Simulation summary

ScPtIn2 [C2/m], neutral Pt-on-In antisite (4-fold site), 32-atom cell
functional: DFT (PBEsol)
density of states within about 0.4 eV of the Fermi energy: 0.549 states/eV per atom

AlB2-type ZrB2, Na-on-Zr substitution (Na_Zr), dopant: Na, 25%
functional: SOGGA
density of states within about 0.4 eV of the Fermi energy: 0.239 states/eV per atom

AgCuIn4 [Fmmm]
functional: DFT (r2SCAN)
density of states within about 0.4 eV of the Fermi energy: 0.337 states/eV per atom

cubic V6PdSb [No. 200], Pt-on-Pd substitution (Pt_Pd), 1 of 4 replaced
functional: DFT (PBEsol)
density of states within about 0.4 eV of the Fermi energy: 1.321 states/eV per atom
DOS spin polarization near E_F: 0.03 %
maximum atom-resolved spin moment: 0.060 Bohr magnetons

tetragonal Sr2YCu3O6 [No. 123]
functional: DFT (r2SCAN)
density of states within about 0.4 eV of the Fermi energy: 0.175 states/eV per atom

Pt3Cu2 [R-3m]
functional: DFT (r2SCAN)
density of states within about 0.4 eV of the Fermi energy: 0.779 states/eV per atom

Ti4Nb4Rh [I4/mmm], neutral Ti vacancy, 27-atom cell
functional: DFT (PBEsol)
density of states within about 0.4 eV of the Fermi energy: 1.293 states/eV per atom

rhombohedral VTi3C3N [No. 160]
functional: DFT (r2SCAN)
density of states within about 0.4 eV of the Fermi energy: 0.325 states/eV per atom

rhombohedral ZrWTi3C5 [No. 160], Nb-on-Zr substitution (Nb_Zr), 1 of 4 replaced
functional: r²SCAN+rVV10
density of states within about 0.4 eV of the Fermi energy: 0.259 states/eV per atom

Pd6BiO8 [Fm-3m], neutral O vacancy, 30-atom cell
functional: DFT (PBEsol)
density of states within about 0.4 eV of the Fermi energy: 0.260 states/eV per atom

hexagonal TaCo6Al [No. 187]
functional: DFT (r2SCAN)
density of states within about 0.4 eV of the Fermi energy: 0.962 states/eV per atom
DOS spin polarization near E_F: -66.89 %
maximum atom-resolved spin moment: 1.363 Bohr magnetons

orthorhombic Zr2IrPtSi2 [No. 31]
functional: r²SCAN+rVV10
density of states within about 0.4 eV of the Fermi energy: 0.456 states/eV per atom

orthorhombic SrEuAg2Cu2Ge4 [No. 21]
functional: DFT (r2SCAN)
density of states within about 0.4 eV of the Fermi energy: 0.781 states/eV per atom
DOS spin polarization near E_F: 60.57 %
Voigt–Reuss–Hill shear modulus: 41.30 GPa
VRH-averaged elastic modulus E: 105.3 GPa
highest zone-center phonon frequency of the computed cell: 233.6 cm⁻¹
maximum atom-resolved spin moment: 6.807 Bohr magnetons

monoclinic Ba2Bi5As [No. 8]
functional: hybrid DFT (HSE06)
density of states within about 0.4 eV of the Fermi energy: 0.198 states/eV per atom

trigonal TaSn2S2Se4 [No. 156]
functional: HSE06+D3(BJ)
density of states within about 0.4 eV of the Fermi energy: 0.177 states/eV per atom

tetragonal Sc2Te [No. 139], W-on-Sc substitution (W_Sc) (5-fold site), 1 of 20 replaced
functional: hybrid DFT (HSE06)
density of states within about 0.4 eV of the Fermi energy: 0.669 states/eV per atom

monoclinic HfZr3NbN5 [No. 8], O-on-N substitution (O_N) (site 5 of 5), 1 of 15 replaced
functional: DFT (PBEsol)
density of states within about 0.4 eV of the Fermi energy: 0.324 states/eV per atom

tetragonal ordered Mg3Ga0.5Al0.5 [No. 123]
functional: DFT (PBEsol)
remark: doubtful
density of states within about 0.4 eV of the Fermi energy: 0.379 states/eV per atom

trigonal Ta2W2Mo3P7 [No. 156]
functional: r²SCAN+SOC
remark: doubtful
density of states within about 0.4 eV of the Fermi energy: 0.342 states/eV per atom

hexagonal Zr2GaN [No. 194], neutral Ga self-interstitial (Ga_i), 32-atom supercell
functional: hybrid DFT (HSE06)
density of states within about 0.4 eV of the Fermi energy: 0.302 states/eV per atom

monoclinic ordered Sn0.25Ge0.75 [No. 5]
functional: DFT (PBEsol)
remark: doubtful: it relaxed to a cell whose proportions differ from the given one's by over 8%
density of states within about 0.4 eV of the Fermi energy: 0.066 states/eV per atom

hexagonal Ti2ZnN [No. 194]
functional: SOGGA
density of states within about 0.4 eV of the Fermi energy: 0.549 states/eV per atom

β-W-type Nb3In, Ni-on-In substitution (Ni_In), 1 of 8 replaced
functional: hybrid DFT (HSE06)
density of states within about 0.4 eV of the Fermi energy: 0.960 states/eV per atom

cubic TiWMoAl [No. 216], neutral missing W atom (V_W), 32-atom supercell
functional: hybrid DFT (HSE06)
density of states within about 0.4 eV of the Fermi energy: 0.566 states/eV per atom